DFT results

At the r²SCAN level, LiInGeO4 (space group Pnma) shows a depth of the hole polaron level of 1.92 eV and a stabilisation energy of the self-trapped hole relative to the delocalised hole of 0.72 eV.

At the r²SCAN level, the (104) surface of PrNb₂Ir₂ (space group I4/mmm, #139) shows an E_surf of 1.9 J/m^2.

At the HSE06 level, Gd₂WO₆ (space group P2₁2₁2₁, #19) shows a calculated minimum direct energy gap of 4.95 eV.

According to r2SCAN+U, Ca2CoTaO6 (space group P21/m) has a ρ of 5.95 g/cc and a decomposition energy ΔEd (compound minus competing phases) of 37 meV/atom.

According to r²SCAN, LiMg3Ga8 (space group P3m1) has a mean atomic volume of 18 A^3/atom.

At the r2SCAN+rVV10 level, TiSn(BO₃)₂ (space group R-3, #148) shows a ρ of 4.29 g/cc, a decomposition energy ΔEd (compound minus competing phases) of 69 meV/atom and a cohesive energy (E_coh) of 6.35 eV/atom.

At the the study of a defect (r2SCAN, against HSE06's band edges) level, interstitial zinc (Znᵢ) in Bi₂Mg₄O₉ (space group P-3c1, #165) shows a formation energy of the defect with the Fermi level at mid-gap, under growth conditions that favour it of 0.53 eV and a ΔEf of the interstitial (EF at mid-gap, μ of the pure element) of -2.63 eV.

At the r²SCAN level, Co7PdSi16 (space group Fm-3m) shows a formation enthalpy of -0.4 eV/atom.

According to r²SCAN, the (111) surface of Cu₆CdO₈ (space group Fm-3m, #225) has an E_surf of 0.7 J/m^2.

According to r²SCAN, the (10-11) surface of La₂Rh₃Ge (space group R-3m, #166) has a WF of 2.8 eV.

According to r²SCAN, SrWO₄ (space group P2₁/c, #14) has a r2SCAN electronic dielectric constant of 3.50.

According to r2SCAN, for its lowest face, ThGeSe (space group I4/mmm, #139) has a surface energy γ of 0.41 J/m^2 and a work function of 4.43 eV.

At the r²SCAN level, the (100) surface of MgTa2O6 (space group P42/mnm) shows an E_surf of 1.3 J/m^2.

At the r²SCAN level, the (21-31) surface of KPd3Hg2 (space group P6/mmm) shows a WF of 3.8 eV.

At the r²SCAN level, Zr₃GeO₈ (space group I-42m, #121) shows a depth of the hole polaron level of 1.36 eV, a stabilisation energy of the self-trapped hole relative to the delocalised hole of 0.42 eV and a depth of the self-trapped hole level on O of 1.36 eV.

At the r2SCAN+U+rVV10 level, LaBi₃Ni₄O₁₂ (space group P1, #1) shows a largest atomic magnetic moment of 1.65 μB, a magnetisation μ0M of 0.00 T and an E(lowest non-FM order) − E(FM) of -70 meV per magnetic atom.

According to r²SCAN, the (01-15) surface of GaSnO₂ (space group R-3m, #166) has an E_surf of 0.5 J/m^2.

According to r²SCAN, Bi₈NiAl₇(BO₃)₁₆ (space group C2, #5) has a mean atomic volume of 13 A^3/atom.

According to r²SCAN, SrCoAl₄ (space group Cmcm, #63) has a formation enthalpy of -0.2 eV/atom.

According to r²SCAN, the (11-20) surface of OsB (space group P-6m2, #187) has an E_surf of 3.6 J/m^2.

At the r²SCAN level, a neutral O vacancy in Y2FeCrO6 (space group P21/c) shows a change in total supercell magnetisation on introducing a vacancy of 0.00 μB.

At the HSE06 level, a neutral oxygen-site vacancy (V_{O}) in Na₂MgGeO₄ (space group I-4, #82) shows a change in total supercell magnetisation on introducing a vacancy of 0.00 μB.

At the r²SCAN level, HfTaN (space group P3m1) shows a weighted surface energy of the Wulff shape of 2.30 J/m^2, a fractional area of the dominant set of symmetry-equivalent faces on the Wulff polyhedron of 72 %, a flatness of the equilibrium crystal shape of 1, a Wulff shape elongation of 1.16, a Wulff crystal sphericity of 0.88 and a formation energy at a particle size of 5 nm of -0.925 eV/atom.

According to r²SCAN, the (211) surface of zinc-blende Sn₀.₅Ge₀.₅ has an E_surf of 0.9 J/m^2.